Calculations on a sheet of TaS2 (two layers, turned 180°, S over S) with GGA-PBE yield a density of states within about 0.2 eV of the Fermi level of 0.744 states/eV per atom.